DFT results

Q: What does optB88-vdW//rev-vdW-DF2 give for the reaction cod* + O* → cyclo[CCH2CH2CHCHCH2CH2CH]* + OH* on Ru(0001) (cod: 1,5-cyclooctadiene) (remark: not checked against measurements)?
A: The reaction energy E<sub>rxn</sub>, non-interacting separate adsorbates is 0.32 eV.

Q: What does r2SCAN+rVV10 give for the reaction GaMe3 → GaMe2* + Me* (GaMe3 = trimethylgallium) on bare Mo(110) slab (surface cell area 1.12 nm²) (remark: not checked against measurements)?
A: The E(adsorbed products) − E(separated reactants) is -2.89 eV.